Simulation summary

CH$_{3}$NH$_{2}$* → CH$_{3}$* + NH$_{2}$* on Si-terminated RhSi(011) (MnP type, lattice parameters b < a < c) was studied in optB88-vdW//rev-vdW-DF2 (remark: not checked against measurements), where its ΔE$_{rxn}$ (species adsorbed separately) equals -0.75 eV.
H$_{2}$ dissociation (H$_{2}$* → 2 H*) on Rh(111) with 1.3 preadsorbed Cp ligands per nm² (1.57 nm² cell) was studied in optB88-vdW//rev-vdW-DF2 (remark: not checked against measurements; it may split as it lands), where its ΔE$_{rxn}$ (species adsorbed separately) equals -0.60 eV.
Within PBE0-D3(BJ) on r2SCAN+rVV10 geometries, the reaction Si-CH3 + CH3OH → Si-OCH3 + CH4 of one molecule with one Si-CH3 bond in organosilicate glass (SiCOH) with two methyl groups to three Si (modelled as Si27C18O45H54) (mean over 3 typical bonds) (remark: the same calculation in r2SCAN+rVV10 missed its lab check on reaction energies; the glass is a bond-switching model) is found to have a reaction energy E$_{rxn}$ (w.r.t. the isolated molecule and bare glass, by-product outgassed, negative if downhill) of -1.15 eV.
the surface reaction CH$_{2}$CHCH$_{2}$* → CH$_{2}$CHCH* + H* on the Si-terminated PtSi(011) surface (axes b < a < c) was studied in optB88-vdW//rev-vdW-DF2 (remark: not checked against measurements), where its ΔE$_{rxn}$ (species adsorbed separately) equals -0.44 eV.
The reaction [C4H12NSi]* + Ru(tmm)(CO)3 → [C4H12NSi]Ru(tmm)(CO)2* + CO (Ru(tmm)(CO)3 = tricarbonyl(trimethylenemethane)ruthenium) at a full inhibitor layer of bis(dimethylamino)dimethylsilane (bound by SiMe2(NMe2)2 + H* → SiC4H12N* + C2H7N; 2.0 per nm²), less one molecule per cell, on amorphous TiO2 with 4.1 OH per nm² (1.46 nm² cell) was studied in rev-vdW-DF2//r2SCAN+rVV10 (remark: not checked against measurements; one patch of a glass that a learned potential made), where its ΔE$_{r}$ for forming the adsorbed products from the non-interacting reactants equals 1.03 eV and its reaction energy to the fully separated products, referenced to the separated reactants equals 1.24 eV.
Within rev-vdW-DF2//r2SCAN+rVV10, the reaction Mo(cht)(CO)3 → C10H7MoO3* + H* (by C-H scission, on the surface's metal atoms; Mo(cht)(CO)3 = tricarbonyl(cycloheptatriene)molybdenum) on bare (100) face of TiN (1.16 nm² cell) (remark: not checked against measurements) is found to have a ΔE$_{r}$ for forming the adsorbed products from the non-interacting reactants of -0.55 eV.
The reaction CH3* + H* → CH4(g) (recombinative desorption) at facing atoms of two dimer rows (Ge-CH3 and Ge-H) on Si(001)-(2×1):H surface, apart from the reacting sites (2.36 nm² cell) was studied in r2SCAN+rVV10 (remark: not checked against measurements; a state with two lone dangling bonds may have a lower, spin-polarized form), where its ΔE to the non-interacting products (reaction energy) equals 1.36 eV, its energy of reaction to the adsorbed products (desorption not included) equals 1.22 eV and its desorption energy of the gas-phase product equals 0.14 eV.
Within HSE06-D3(BJ)//r2SCAN+rVV10, the reaction O-H* + Mo(NMe2)4 → O-Mo(NMe2)3* + HNMe2 (Mo(NMe2)4 = tetrakis(dimethylamido)molybdenum) on methylated a-SiO$_{2}$ representing SiOCH, with surface densities of 2.8 nm⁻² for Si-CH$_{3}$ and 1.4 nm⁻² for OH (1.45 nm² cell) (remark: not checked against measurements; its electronic state is in doubt; one patch of a glass that a learned potential made; the slab may have a lower form) is found to have a ΔE$_{r}$ for forming the adsorbed products from the non-interacting reactants of -1.34 eV and an E$_{des}$ of the gaseous product of 0.41 eV.
The reaction Ru(acac)2(CO)2 → Ru(acac)(CO)2* + acac* (Ru(acac)2(CO)2 = bis(acetylacetonato)dicarbonylruthenium) on amorphous WO3 with 4.1 OH per nm² (a model of tungsten's native oxide) (1.46 nm² cell) was studied in ωB97M-V//r2SCAN+rVV10 (remark: not checked against measurements; one patch of a glass that a learned potential made), where its ΔE$_{r}$ for forming the adsorbed products from the non-interacting reactants equals -0.09 eV.
Within r2SCAN+rVV10//rev-vdW-DF2, the reaction SiH4* + Cl* → SiH3* + HCl* on Si-terminated C54-TiSi2(111) precovered with 7.3 Cl per nm² (1.36 nm² cell) (remark: not checked against measurements; the surface itself rearranges; the layer rearranges into a lower form than its reference; an adsorbed state may be short-lived; the layer has a lower arrangement that the search missed; may include a further rebuilding of the surface) is found to have a ΔE$_{rxn}$ (species adsorbed separately) of 0.55 eV.
Within r2SCAN+rVV10//rev-vdW-DF2, the reaction CHOH* → CH* + OH* on Ru/Si-terminated CsCl-type RuSi(110) (remark: not checked against measurements) is found to have a ΔE$_{rxn}$ (species adsorbed separately) of -0.54 eV.
Within optB88-vdW//rev-vdW-DF2, the reaction cyclo[CH2CH2CH2CH2CH2]* → cyclo[CH2CH2CH2CH2CH]* + H* on Si-terminated hexagonal MoSi2(10-11) (remark: not checked against measurements) is found to have a ΔE$_{rxn}$ (species adsorbed separately) of -0.28 eV.